Q: What does r²SCAN give for Y3CoIn3Ge2 (space group No. 189)?
A: The log moment slope with log volume is 3.48 and the hydrostatic bulk modulus is 80.7 GPa.